## CdTiO3 (R3c, no. 161)
PBEsol results
low-frequency dielectric constant: 41.7
measured: CdTiO3 (orthorhombic distorted perovskite, Pnma): static permittivity 250 (298 K)

## Ge4Si3C (P3m1)
PBE results
remark: doubtful
mean density of states in a window of roughly ±0.2 eV centred on EF: 0.067 states/eV per atom

## ordered Al2Sn0.5Ge0.5SiO7 (Cm, no. 8)
r²SCAN results
remark: doubtful: the cell and its end members may not have kept one structure
alloy formation enthalpy from the Cm parent compounds Al2GeSiO7 and Al2SnSiO7: 9.082 meV per atom

## Ta2WMoN4 (Cm), (010) surface, 7.6 Å film
r²SCAN results
mean density of states in a window of roughly ±0.2 eV centred on EF: 0.385 states/eV per atom

## TiSn2SiO8 (C2/m, no. 12)
PBE results
hole conductivity effective mass (directional harmonic mean): 1.661 m_e

## Mg2Zn4S3Te3 (Cm)
r²SCAN results
cell length a: 7.176 Å
b-axis length: 12.43 Å
lattice constant c: 6.781 Å
mass per unit volume: 4.331 g/cc
average nearest-neighbor distance ⟨dNN⟩: 2.448 Å
angle between the a and c axes of the conventional cell: 90.15 °

## ordered Hf0.5Zr0.5N (P-6m2, no. 187), -1.2% biaxial strain in the (0001) plane
PW91 results
mean density of states in a window of roughly ±0.4 eV centred on EF: 0.261 states/eV per atom

## CuOsO3 (R-3c, no. 167)
PBE results
mean density of states in a window of roughly ±0.4 eV centred on EF: 0.718 states/eV per atom

## CoAgAl (100) (I4mm, no. 107), slab thickness = 4.4 Å
PBE results
surface energy γ: 1.72 J/m²

## W3MoS6Te2 (Pm)
PET-OMat-S+D3(BJ) (machine-learned potential) results
ΔEf: -0.73 eV per atom

## ordered Sn0.25Ge0.25Si0.5O2 (Imm2, no. 44)
TPSS results
hole conductivity effective mass (directional harmonic mean): 1.321 m_e

## Cu (Fm-3m), Ag substituting for Cu, 6.25% Ag
PBE results
cell length a: 3.680 Å
mean distance between the dopant and its 12 nearest neighbours: 2.647 Å
volumetric strain based on volume per atom: 3.022 %

## Co2PBr (P-6m2), (11-20) surface, 6.5 Å film
PBE results
average nearest-neighbor distance ⟨dNN⟩: 2.217 Å
film thickness t from the outermost nuclear positions: 6.340 Å
minimum atomic pair distance r_min: 2.138 Å

## SrPbCuO3 (100) (Imm2, no. 44), slab thickness = 3.5 Å
PBEsol results
average nearest-neighbor distance ⟨dNN⟩: 2.056 Å
film thickness t from the outermost nuclear positions: 2.635 Å
minimum atomic pair distance r_min: 1.915 Å

## Ga2AlAs3 (P3m1, no. 156), neutral missing As atom (next to 4 Ga), 24-atom supercell
PBE results
average displacement of first-nearest-neighbor atoms away from the defect site: -0.155 Å
maximum host-atom displacement Δr_max: 0.550 Å

## ordered AlP0.5As0.5 (R3m, no. 160)
HSEsol results
calculated min. direct gap: 2.936 eV

## ordered Mg0.25Zn0.75O (P-4m2, no. 115), P-for-O substitution (next to 4 Zn), 1-in-16 replacement
PBEsol results
remark: doubtful
total spin magnetic moment of the cell: 0.333 μ_B
largest local magnetic moment (spin contribution): 0.084 μ_B

## ordered Si2Sn0.5Ge0.5C (Pm, no. 6)
PBE results
cell length a: 5.141 Å
b-axis length: 3.635 Å
lattice constant c: 7.286 Å

## Sn3Se2Te (Immm, no. 71)
PBE results
calculated bandgap energy: 0.00 eV

## ordered CdSe0.125S0.375Te0.5 (P3m1, no. 156)
PBEsol results
B0: 52 GPa

## Ti2CN (P4/mmm), neutral N vacancy, 32-atom cell, from the pure elements
AM05 results
remark: doubtful: it includes the strain energy of another functional's geometry
energy of formation: 3.32 eV

## c-BP
PBEsol results
ω_max(Γ) of the simulation cell: 811.6 1/cm

## CdCl2-type CoCl2, isolated sheet, 1-layer-thick film
HSE03 results
largest local magnetic moment (spin contribution): 2.687 μ_B

## MoAsBr (R3m, no. 160), isolated sheet, 1-layer-thick film
PBE+D3(BJ) results
remark: doubtful
CBM depth below vacuum: 5.19 eV